Computed values

Within rev-vdW-DF2 on r²SCAN+rVV10 geometries, one Zr atom on free-standing monolayer h-BN with a four-atom hole (one N and its three neighbours) (remark: the same calculation in r2SCAN+rVV10 missed its lab check) is found to have an adsorption energy at the most stable site, relative to the isolated atom (positive = bound) of 13.41 eV and a most favourable site energy, adatom on the perfect sheet taken as zero of -12.33 eV.